Calculated properties

According to r2SCAN+rVV10, a random alloy of GeSe0.875Te0.125 (Pnma) has a mean nearest-neighbor Ge–Se bond distance of 2.56 Å and a mean nearest-neighbor Ge–Te bond distance of 2.74 Å.

According to r2SCAN+U, a random solid solution of Ni₀.₇₅Mg₀.₂₅O (Fm-3m) has a mean nearest-neighbor Ni–O bond distance of 2.09 Å and a mean nearest-neighbor Mg–O bond distance of 2.09 Å.

According to r2SCAN+rVV10, a random solid solution of Pt(Se₀.₂₄₃S₀.₇₅₇)₂ (P-3m1) has a mean nearest-neighbor Pt–Se bond distance of 2.49 Å and a mean nearest-neighbor Pt–S bond distance of 2.40 Å.

At the r²SCAN level, a random solid solution of Cu₂ZnGe₀.₂₅Sn₀.₇₅S₄ (I-42m) shows a mean nearest-neighbor Ge–S bond distance of 2.27 Å and a mean nearest-neighbor Sn–S bond distance of 2.43 Å.

According to r2SCAN+U, a random solid solution of Mg(V₀.₈₇₅Al₀.₁₂₅)₂O₄ (I4₁/a) has a mean nearest-neighbor V–O bond distance of 2.03 Å and a mean nearest-neighbor Al–O bond distance of 1.92 Å.

According to r²SCAN, a random alloy of Fe2.25Cu0.75Sn (P63/mmc) has an average Fe–Fe nearest-neighbor distance of 2.66 Å, a mean nearest-neighbor Fe–Cu bond distance of 2.72 Å, a mean nearest-neighbor Fe–Sn bond distance of 2.77 Å, an average Cu–Cu nearest-neighbor distance of 2.67 Å and a mean nearest-neighbor Cu–Sn bond distance of 2.73 Å.

According to r2SCAN+U, a random solid solution of LaV₀.₆₂₅Y₀.₃₇₅O₃ (Pnma) has a mean nearest-neighbor V–O bond distance of 2.05 Å and a mean nearest-neighbor Y–O bond distance of 2.22 Å.

According to r²SCAN, a random solid solution of Ba₂Sn₀.₁₁₁Zr₀.₈₈₉O₄ (I4/mmm) has a mean nearest-neighbor Sn–O bond distance of 2.08 Å and a mean nearest-neighbor Zr–O bond distance of 2.10 Å.

According to r2SCAN+U, a random alloy of Ta2V0.5Co0.5O6 (P42/mnm) has a mean nearest-neighbor V–O bond distance of 2.12 Å and a mean nearest-neighbor Co–O bond distance of 2.12 Å.

According to r2SCAN+rVV10, a random solid solution of W₀.₇₃₈Mo₀.₂₆₂S₂ (P6₃/mmc) has a mean nearest-neighbor W–S bond distance of 2.40 Å and a mean nearest-neighbor Mo–S bond distance of 2.41 Å.

At the r2SCAN+rVV10 level, a random alloy of In0.104Ga0.896Se (R3m) shows a mean nearest-neighbor In–Ga bond distance of 2.59 Å, a mean nearest-neighbor In–Se bond distance of 2.63 Å, an average Ga–Ga nearest-neighbor distance of 2.44 Å and a mean nearest-neighbor Ga–Se bond distance of 2.46 Å.

According to r²SCAN, a random solid solution of Zr₅Ag₀.₂₁₄Al₀.₇₈₆Sb₃ (P6₃/mcm) has a mean nearest-neighbor Zr–Ag bond distance of 2.83 Å, a mean nearest-neighbor Zr–Al bond distance of 2.77 Å, an average Ag–Ag nearest-neighbor distance of 3.01 Å, a mean nearest-neighbor Ag–Al bond distance of 2.89 Å and an average Al–Al nearest-neighbor distance of 2.94 Å.

According to r²SCAN, a random solid solution of Ti₃Si₀.₂₅As₀.₇₅ (P4₂/n) has a mean nearest-neighbor Ti–Si bond distance of 2.60 Å and a mean nearest-neighbor Ti–As bond distance of 2.62 Å.

According to r2SCAN+rVV10, a random solid solution of HgMgTe (11.4% Hg) (F-43m) has a mean nearest-neighbor Hg–Te bond distance of 2.84 Å and a mean nearest-neighbor Mg–Te bond distance of 2.79 Å.

According to r²SCAN, a random solid solution of Ru₀.₇₅Re₀.₂₅ (P6₃/mmc) has an average Ru–Ru nearest-neighbor distance of 2.69 Å, a mean nearest-neighbor Ru–Re bond distance of 2.69 Å and an average Re–Re nearest-neighbor distance of 2.71 Å.

At the r²SCAN level, a random solid solution of Ti₀.₂₅Hf₀.₇₅B₂ (P6/mmm) shows a mean nearest-neighbor Ti–B bond distance of 2.46 Å and a mean nearest-neighbor Hf–B bond distance of 2.49 Å.

At the r²SCAN level, a random solid solution of Nb₅Se₂Te₂ (I4/m) shows a mean nearest-neighbor Nb–Se bond distance of 2.71 Å and a mean nearest-neighbor Nb–Te bond distance of 2.85 Å.

According to r2SCAN+U, a random solid solution of YTi₀.₅Al₀.₅O₃ (Pnma) has a mean nearest-neighbor Ti–O bond distance of 2.03 Å and a mean nearest-neighbor Al–O bond distance of 1.93 Å.

At the r2SCAN+rVV10 level, a random solid solution of Zr(Te₀.₂₄₀₅Se₀.₇₅₉₅)₂ (P-3m1) shows a mean nearest-neighbor Zr–Te bond distance of 2.90 Å and a mean nearest-neighbor Zr–Se bond distance of 2.69 Å.

At the r²SCAN level, a random solid solution of (Sr₀.₇₅Ca₀.₂₅)₂CuO₃ (Immm) shows a mean nearest-neighbor Sr–O bond distance of 2.58 Å and a mean nearest-neighbor Ca–O bond distance of 2.51 Å.

According to r²SCAN, a random solid solution of Zr₀.₅Hf₀.₅CuSi₂ (P4/nmm) has a mean nearest-neighbor Zr–Cu bond distance of 3.02 Å, a mean nearest-neighbor Zr–Si bond distance of 2.78 Å, a mean nearest-neighbor Hf–Cu bond distance of 3.01 Å and a mean nearest-neighbor Hf–Si bond distance of 2.77 Å.

According to r²SCAN, a random solid solution of V₀.₇₃₃Mn₀.₂₆₇B (Cmcm) has a mean nearest-neighbor V–B bond distance of 2.24 Å and a mean nearest-neighbor Mn–B bond distance of 2.23 Å.

According to r2SCAN+U, a random solid solution of (V₀.₇₅Rh₀.₂₅)₂O₃ (C2/c) has a mean nearest-neighbor V–O bond distance of 2.03 Å and a mean nearest-neighbor Rh–O bond distance of 2.05 Å.

According to r²SCAN, a random alloy of AlP0.246As0.754 (F-43m) has a mean nearest-neighbor Al–P bond distance of 2.39 Å and a mean nearest-neighbor Al–As bond distance of 2.45 Å.

At the r2SCAN+rVV10 level, a random solid solution of Pb₀.₉₃₈Ni₀.₀₆₂S (Fm-3m) shows a mean nearest-neighbor Pb–S bond distance of 2.98 Å and a mean nearest-neighbor Ni–S bond distance of 2.75 Å.

According to r2SCAN+U, a random solid solution of Ni₀.₉₃₈Ge₀.₀₆₂O (Fm-3m) has a mean nearest-neighbor Ni–O bond distance of 2.10 Å and a mean nearest-neighbor Ge–O bond distance of 2.24 Å.

At the r²SCAN level, a random solid solution of CuAl₀.₃₇₅In₀.₆₂₅S₂ (I-42d) shows a mean nearest-neighbor Al–S bond distance of 2.28 Å and a mean nearest-neighbor In–S bond distance of 2.48 Å.

At the r²SCAN level, a random solid solution of Cu₂Zn₀.₇₅Fe₀.₂₅SiS₄ (Pmn2₁) shows a mean nearest-neighbor Zn–S bond distance of 2.35 Å and a mean nearest-neighbor Fe–S bond distance of 2.34 Å.

At the r2SCAN+rVV10 level, a random solid solution of W₀.₈₇₅Cr₀.₁₂₅Te₂ (P6₃/mmc) shows a mean nearest-neighbor W–Te bond distance of 2.73 Å and a mean nearest-neighbor Cr–Te bond distance of 2.68 Å.

According to r²SCAN, a random solid solution of Nb₀.₅Tb₀.₅B₂ (P6/mmm) has a mean nearest-neighbor Nb–B bond distance of 2.55 Å and a mean nearest-neighbor Tb–B bond distance of 2.60 Å.

At the r²SCAN level, a random solid solution of Ni₃Si₀.₂₅Sn₀.₇₅ (Pm-3m) shows a mean nearest-neighbor Ni–Si bond distance of 2.50 Å and a mean nearest-neighbor Ni–Sn bond distance of 2.60 Å.

At the r2SCAN+rVV10 level, a random solid solution of GaSbP (51.1% P) (F-43m) shows a mean nearest-neighbor Ga–Sb bond distance of 2.60 Å and a mean nearest-neighbor Ga–P bond distance of 2.40 Å.